Computed values

Y2AlInN4 in I-4m2 / AM05 / hole mass (harmonic mean over directions) 0.830 m_e
YInAlN3 in Amm2 / LAK (remark: doubtful) / hole mass (harmonic mean over directions) 0.621 m_e
InGa2BN4 in Pm / DFT (PBE) / hole mass (harmonic mean over directions) 0.390 m_e
SiGe5N8 in Pm, -0.8% biaxial strain in the (001) plane / RPBE (remark: doubtful) / hole mass (harmonic mean over directions) 6.223 m_e
Cs3RbF4 in Cmmm / AM05 (remark: doubtful) / hole mass (harmonic mean over directions) 2.124 m_e
KScZr2O6 in Pmm2 / r2SCAN meta-GGA (remark: doubtful) / hole mass (harmonic mean over directions) 2.417 m_e
ScGa2AlO6 in R3, -1.5% equibiaxial strain in (0001) / DFT (PBE) (remark: doubtful) / hole mass (harmonic mean over directions) 2.000 m_e
KBiHf2S6 in P4/mmm / r2SCAN meta-GGA / hole mass (harmonic mean over directions) 0.641 m_e
CaCl2 in P42/mnm / WC / hole mass (harmonic mean over directions) 2.079 m_e
CdHgBr4 in P-4m2 / vdW-DF / hole mass (harmonic mean over directions) 1.161 m_e
ScBi2FeO6 in R3 / DFT (PBE) / hole mass (harmonic mean over directions) 3.202 m_e / largest spin moment on one atom 3.924 μB
GeSi3O8 in C2, uniaxial strain ∥ [010]: -0.5% / DFT (PBEsol) (remark: doubtful) / hole mass (harmonic mean over directions) 2.342 m_e
Ba2SrTi3O9 in P-3m1, -3% uniaxial strain along [11-20] / DFT (PBE) (remark: doubtful) / hole mass (harmonic mean over directions) 1.160 m_e
BN in P-6m2, -1.5% equibiaxial strain in (0001) / GFN1-xTB (tight binding) (remark: doubtful) / hole mass (harmonic mean over directions) 1.794 m_e
Cs2LiSbI6 in Fm-3m, +1.5% (001) biaxial strain, out-of-plane dimension fixed / r2SCAN meta-GGA (remark: doubtful) / hole mass (harmonic mean over directions) 0.974 m_e
trigonal Li2ZrF6, +1% equibiaxial strain in (0001) / SCAN (remark: doubtful) / hole mass (harmonic mean over directions) 2.169 m_e